DFT results

Task: estimate the r²SCAN+rVV10 result for the reaction O-SiHCl2* + NH3 → O-SiCl2(NH2)* + H2 (co-reactant's ligand exchange; following O-H* + SiHCl3 → O-SiHCl2* + HCl; the grafted Si is bonded to one O of the surface) on low-cristobalite SiO2(101) carrying 4.9 single (Q³) SiOH groups per 100 Å² (in-plane supercell area of 1.63 nm²) (remark: charges from the smooth valence density).
Answer: Bader charge of the reacting O atom at the transition state -1.46 e, Bader charge of the reacting Si atom at the transition state 3.01 e and Bader charge of the reacting N atom at the transition state -1.61 e

Task: estimate the r²SCAN+rVV10 result for the reaction BCl3 → BCl2* + Cl* (dissociative adsorption) on clean α-Al2O3(0001) surface (A = 1.37 nm² per surface cell).
Answer: Bader charge of the reacting O atom at the transition state -1.71 e, Bader charge of the reacting Al atom at the transition state 2.56 e, Bader charge of the reacting B atom at the transition state 2.18 e and Bader charge of the reacting Cl atom at the transition state -0.75 e